{"formula": "MeCpH adsorbed on Rh(211)", "case": "MeCpH: 1-methylcyclopentadiene", "xc": "r2SCAN+rVV10//rev-vdW-DF2", "remark": "the same calculation in rev-vdW-DF2 missed its lab check on binding energies; the slab's lower magnetic state isn't used", "harmonic free energy of adsorption at 10 Pa (200 °C) [eV]": -1.85, "harmonic free energy of adsorption at 10 Pa (300 °C) [eV]": -1.56, "harmonic free energy of adsorption at 10 Pa (400 °C) [eV]": -1.28}
{"formula": "Ru(dmbd)(CO)3 adsorbed on Ru(10-15)", "case": "dmbd: 2,3-dimethylbutadiene", "xc": "optB88-vdW//rev-vdW-DF2", "remark": "the same calculation in rev-vdW-DF2 missed its lab check on binding energies", "harmonic free energy of adsorption at 10 Pa (200 °C) [eV]": -2.22, "harmonic free energy of adsorption at 10 Pa (300 °C) [eV]": -1.88, "harmonic free energy of adsorption at 10 Pa (400 °C) [eV]": -1.53}